At the r²SCAN+rVV10 level, NO on the fluorinated (111) surface of bixbyite In2O3 carrying 3.4 bridging F atoms per nm² (molecularly adsorbed at 0.56 per nm²) (remark: a self-trapped state could be lower; the gap nearly closes, so it's sensitive to the cell and method; a bond of the surface opens) shows a change in nonlocal dispersion energy on adsorption of -0.18 eV, an adsorption-induced change in zero-point energy of 0.10 eV and a harmonic wavenumber of the highest-frequency adsorbate mode of 1322 cm-1.

At the r²SCAN+rVV10 level, Cl2(ads) on clean Cu(100) (coverage 0.99 per nm², reacted: split into 2 × Cl (on Cu), 1 Cl-Cl bond opened) shows a change in nonlocal dispersion energy on adsorption of -0.31 eV.

At the r²SCAN+rVV10 level, WCl5/fluorinated rutile-SnO2(110) (F_t 4.7 nm⁻², F_br 4.7 nm⁻²) (molecularly adsorbed at 0.78 per nm²) (remark: a self-trapped state could be lower; the gap nearly closes, so it's sensitive to the cell and method) shows a change in nonlocal dispersion energy on adsorption of -0.48 eV, an adsorption-induced change in zero-point energy of 0.04 eV and a harmonic wavenumber of the highest-frequency adsorbate mode of 445 cm-1.

At the r²SCAN+rVV10 level, ClF3 precursor or reactant on an unpassivated monoclinic HfO2(001) surface (coverage 0.95 per nm², reacted: split into FCl (on O) and 2 × F (on Hf), 2 Cl-F bonds opened) (remark: the surface is metastable, as it has a lower form) shows a change in nonlocal dispersion energy on adsorption of -0.32 eV.

According to r²SCAN+rVV10, SiH2I2 adsorbed on bare Ti-terminated TiN(111) (coverage 1.08 per nm², reacted: split into SiH (on Ti), H (on Ti) and 2 × I (on Ti), 1 Si-H and 2 I-Si bonds opened) (remark: the program warned about an electronic state; may include a change of the slab's magnetic state; the slab's magnetism is unchecked; the slab's magnetism is probably much exaggerated) has a change in nonlocal dispersion energy on adsorption of -0.63 eV.